Computed values

A (11-20)-oriented surface of RuCoNi2 (R-3m) (thickness t = 3.8 Å) was studied in PET-OMat-S (machine-learned potential), where its specific surface energy equals 2.42 J/m2.
Within MACE-MPA-0 (machine-learned potential), the (100) surface of SrAuBi2 (P4/nmm) (9.5 Å film) is found to have a specific surface energy of 0.37 J/m2.
Within DFT-LDA, the (100) surface of Hf6CN5 (C2/m) (20.3 Å film) (remark: doubtful: it includes the strain energy of another functional's geometry) is found to have a specific surface energy of 1.76 J/m2.
A (110)-oriented surface of Ta2NbWC4 (P4mm) (thickness t = 4.4 Å) was studied in hybrid DFT (HSE06) (remark: doubtful: it includes the strain energy of another functional's geometry), where its specific surface energy equals 1.67 J/m2.
Within MACE-MPA-0+D3(BJ) (machine-learned potential), the (100) surface of AgPb2ClBr4 (C2/m) (11.9 Å film) is found to have a specific surface energy of 0.42 J/m2.
Within hybrid DFT (HSE06), the (100) surface of TlInSe (C2/m) (5.4 Å film) (remark: doubtful: it includes the strain energy of another functional's geometry) is found to have a specific surface energy of 0.12 J/m2.
Within hybrid DFT (HSE06), a (100)-oriented surface of calcium wolframate (CaWO4) (I41/amd) (thickness t = 7.4 Å) is found to have a specific surface energy of 0.35 J/m2.
Within optB88-vdW, a (010)-oriented surface of molybdenum hemicarbide (Mo2C) (Pnnm) (thickness t = 13.0 Å) (remark: doubtful: it includes the strain energy of another functional's geometry) is found to have a specific surface energy of 3.18 J/m2.